First-principles data

Crystal; System; Theory; Remark; Axial ⁹¹Zr hyperfine coupling b (A∥ = a + 2b) [MHz]
monoclinic ZrO₂; S dopant on an O site, charge +3, spin 1/2, on the O site with 3 Zr at a mean 2.09 Å, about C1 symmetry, nucleus: Zr with 6 O at 2.03 to 2.30 Å and 1 S at 2.98 Å, 2.98 Å from the atom with the most spin; HSE06; "this charge is never the stable one; the isotropic part lacks core polarization"; -3.44